Calculated properties

| compound | symmetry | system | functional | remark | surface energy [J/m²] |
|---|---|---|---|---|---|
| orthorhombic VWMo2Si8(010) surface | Cmm2, orthorhombic | 7.8 Å film | HSE06 hybrid DFT | doubtful: it includes the strain energy of another functional's geometry | 2.60 |
| tetragonal MnPd4Al5(110) surface | P4/mmm, tetragonal | 6.4 Å film | r2SCAN meta-GGA | - | 1.39 |
| trigonal MgYCuP2(11-20) surface | P3m1, trigonal | 16.0 Å film | WC | doubtful: it includes the strain energy of another functional's geometry | 1.24 |
| cubic K2Pt(311) surface | Fm-3m, cubic | 11.3 Å film | vdW-DF3-opt1 | doubtful: it includes the strain energy of another functional's geometry | 0.44 |
| UIr2Si2 | P4/nmm | (100) surface, 8.1 Å film | rVV10 | not the ground state; doubtful: it includes the strain energy of another functional's geometry | 1.85 |
| monoclinic PtPdZn4(100) surface | C2/m, monoclinic | 12.2 Å film | PET-MAD-S 1.6 (machine-learned potential) | - | 1.12 |
| rhombohedral CoAg2Cu(11-20) surface | R3m, rhombohedral | 8.1 Å film | r²SCAN+rVV10 | doubtful: it includes the strain energy of another functional's geometry | 1.38 |
| trigonal Mg6IrPd2(0001) surface | P-3m1, trigonal | 8.5 Å film | HSE06 hybrid DFT | doubtful: it includes the strain energy of another functional's geometry | 0.98 |